monoclinic InSe in C2/m / r²SCAN+rVV10 (remark: without LO-TO splitting) / highest phonon wavenumber at q = 0 (without LO–TO splitting): 220 cm^-1 [experiment: InSe (γ (3R), R3m): highest zone-centre phonon = 225 cm⁻¹ (single crystal, A1 nonpolar mode, Raman scattering)]